DFT results

| Compound | Case | Functional | Remark | Result |
|---|---|---|---|---|
| one molybdenum atom incorporated in MnP-type RhSi at the silicon lattice site 4.2 Å below the (011) surface terminated by silicon | indices refer to a cell with b < a < c | rev-vdW-DF2 | a whole plane shifted sideways, so it may depend on the slab's size | h_Mo above the clean-surface top atomic plane -4.21 Å; Mo offset from the lattice site 0.47 Å; shortest Mo–Rh distance 2.40 Å; shortest Mo–Si distance 2.75 Å; Mo Bader charge 0.93 e; max. host atom displacement 0.53 Å |
| CoSi(100) slab with one Mo atom substituted at the Si site 0.6 Å below its Co/Si-terminated surface | - | rev-vdW-DF2 | - | h_Mo above the clean-surface top atomic plane -0.65 Å; Mo offset from the lattice site 0.04 Å; shortest Mo–Co distance 2.32 Å; shortest Mo–Si distance 2.71 Å; Mo Bader charge 0.62 e; max. host atom displacement 0.11 Å |
| Mo_Al in Al₃Ti(110) (Al termination, depth 4.0 Å) | - | rev-vdW-DF2 | - | h_Mo above the clean-surface top atomic plane -3.95 Å; Mo offset from the lattice site 0.02 Å; shortest Mo–Ti distance 2.71 Å; shortest Mo–Al distance 2.83 Å; Mo Bader charge -0.98 e; max. host atom displacement 0.07 Å |
| Si-terminated tetragonal WSi₂(112) surface with one Si atom at 0.5 Å depth replaced by Mo | - | rev-vdW-DF2 | - | h_Mo above the clean-surface top atomic plane -0.02 Å; Mo offset from the lattice site 0.56 Å; shortest Mo–Si distance 2.44 Å; shortest Mo–W distance 2.67 Å; Mo Bader charge 0.17 e; max. host atom displacement 0.38 Å |
| molybdenum replacing one host atom in the outermost plane of the copper (100) surface | - | rev-vdW-DF2 | magnetic, but relaxed without spin | h_Mo above the clean-surface top atomic plane 0.11 Å; Mo offset from the lattice site 0.11 Å; shortest Mo–Cu distance 2.57 Å; Mo Bader charge 0.42 e; max. host atom displacement 0.06 Å |
| one Mo atom filling a single Ni vacancy 0.5 Å beneath the Ni/Si-terminated (111) facet of NiSi | indices refer to a cell with b < a < c | rev-vdW-DF2 | - | h_Mo above the clean-surface top atomic plane -0.38 Å; Mo offset from the lattice site 0.24 Å; shortest Mo–Si distance 2.41 Å; shortest Mo–Ni distance 2.74 Å; Mo Bader charge 0.20 e; max. host atom displacement 0.60 Å |
| Mo in place of one Rh atom 0.7 Å below the stepped Rh(211) surface | - | rev-vdW-DF2 | - | h_Mo above the clean-surface top atomic plane -0.77 Å; Mo offset from the lattice site 0.08 Å; shortest Mo–Rh distance 2.57 Å; Mo Bader charge 0.91 e; max. host atom displacement 0.04 Å |
| Mo_Si in Mo₃Si(110) (Si termination, depth 3.2 Å) | - | rev-vdW-DF2 | - | h_Mo above the clean-surface top atomic plane -3.16 Å; Mo offset from the lattice site 0.07 Å; nearest Mo–Mo distance for the Mo atom 2.67 Å; Mo Bader charge 0.00 e; max. host atom displacement 0.09 Å |
| Mo in place of one Ti atom 4.5 Å below the Ti(0001) surface | - | rev-vdW-DF2 | magnetic, but relaxed without spin; run without spin, though it may be magnetic | h_Mo above the clean-surface top atomic plane -4.51 Å; Mo offset from the lattice site 0.39 Å; shortest Mo–Ti distance 2.70 Å; Mo Bader charge -1.77 e; max. host atom displacement 0.22 Å |
| Mo in place of one Si atom 0.3 Å below the Si-terminated C49-TiSi2(021) surface | axes a < c < b | rev-vdW-DF2 | the real surface would probably be partly covered by its own adatoms | h_Mo above the clean-surface top atomic plane -0.37 Å; Mo offset from the lattice site 0.66 Å; shortest Mo–Ti distance 2.54 Å; shortest Mo–Si distance 2.60 Å; Mo Bader charge -0.07 e; max. host atom displacement 0.27 Å |
| single molybdenum atom substituted into the platinum lattice 2.3 Å beneath the (111) face | - | rev-vdW-DF2 | - | h_Mo above the clean-surface top atomic plane -2.23 Å; Mo offset from the lattice site 0.07 Å; shortest Mo–Pt distance 2.72 Å; Mo Bader charge 1.26 e; max. host atom displacement 0.06 Å |
| single molybdenum atom substituted into the ruthenium lattice 4.4 Å beneath the (101̄1) face | - | rev-vdW-DF2 | - | h_Mo above the clean-surface top atomic plane -4.36 Å; Mo offset from the lattice site 0.01 Å; shortest Mo–Ru distance 2.65 Å; Mo Bader charge 0.75 e; max. host atom displacement 0.02 Å |